optB86b-vdW predicts that the SrPdAl3(1 0 0) surface in I4mm, No. 107 (thickness t = 10.8 Å) (remark: doubtful: it includes the strain energy of another functional's geometry) has an E_surf of 1.20 J/m².

HSE12 gives Ti substituting for V in Hf2Nb2VC5 in R3m (1 in 4) a mean density of states in a window of roughly ±0.4 eV centred on EF of 0.231 states/eV per atom.

r2SCAN+rVV10 gives Nb4Co3Ni3Al2 in Pm, No. 6 (remark: doubtful: the cell and its end members may not have kept one structure) a mixing enthalpy with respect to P63/mmc Nb2Co3Al and P63/mmc Nb2Ni3Al of -8.895 meV per atom.

HISS predicts that Cs2MnSnTe4 in Fddd, No. 70 has a computed energy band gap of 1.41 eV.

MS1 predicts that the neutral Mg vacancy (V_Mg) (4-fold site) in Mg5Zn2In in Fmmm, No. 69 (32-atom cell, μi = μi(pure element)) (remark: doubtful: it includes the strain energy of another functional's geometry) has a formation enthalpy of 1.14 eV.

HISS gives Zn2ScAs2 in P-3m1, No. 164 a computed energy band gap of 0.00 eV.

PBEsol predicts that a Pb dopant on a Sn site (Pb_Sn) (6-fold site) in GdV6Sn6 in P6/mmm, No. 191 (site fraction 1/18) has a substitution energy E_sub of 0.92 eV.

MS2 gives GaBAl3N5 in Cm, No. 8 an effective mass of electrons of 0.38 mₑ.

PBEsol+DMFT predicts that Heusler MnCo2Si in Fm-3m has a maximum PM-phase persistent d-shell moment of 3.272 μ_B and a largest instantaneous d-shell moment m_inst of 3.477 μ_B.

r2SCAN predicts that Y4Hf3O12 in P-1, No. 2 (remark: doubtful) has an effective mass of electrons of 1.48 mₑ.

MACE-MPA-0 (machine-learned potential) gives MgYAg2 in P4/mmm, No. 123 a cell volume per atom of 21.4 Å3/atom.

r2SCAN+D3(BJ) gives W3S4Te2 in Cm, No. 8 a formation enthalpy of -0.65 eV per atom.

PBEsol gives NbWIrO9 in P3, No. 143 a mean density of states in a window of roughly ±0.4 eV centred on EF of 0.347 states/eV per atom.

PBEsol gives CdSiN2 in Pna2_1, No. 33 a computed energy band gap of 1.66 eV.

PBEsol gives the Ti5V7(10-10) surface in P-3m1, No. 164 (thickness t = 12.9 Å) a work function of 4.15 eV.

LAK predicts that a neutral Sn vacancy in Rh6SnSb in Fm-3m (32-atom cell) has a mean density of states in a window of roughly ±0.4 eV centred on EF of 0.890 states/eV per atom.